Simulation summary

Compound	Space group	Method	Result
Np2ONS	P3m1	r²SCAN	volume magnetization μ0M 0.93 T
ZrCrGe	P-62m	r²SCAN	volume magnetization μ0M 0.48 T; spin polarization ratio at the Fermi level -29 %
tetragonal CoPt4Zn	P4/mmm	r²SCAN	volume magnetization μ0M 0.38 T; spin polarization ratio at the Fermi level -39 %
AgCrOF4	P-1	r²SCAN+U	volume magnetization μ0M 0.13 T; spin polarization ratio at the Fermi level 100 %
CsCdRuBr6	C2	r²SCAN+rVV10	volume magnetization μ0M 0.036 T
hexagonal MnCoAs	P-62m	r²SCAN	volume magnetization μ0M 1.27 T; spin polarization ratio at the Fermi level -5 %
K2AgU2Se6	C2/m	r²SCAN+rVV10	volume magnetization μ0M 0.10 T
tetragonal LiSrWF8	I-4	r²SCAN+U	volume magnetization μ0M 0.081 T